Simulation summary

Compound, Space group, Case, Functional, DFT-r2SCAN adsorption energy of atomic hydrogen [eV]
TiNiCu, I4mm, (110) surface, r2SCAN, -0.76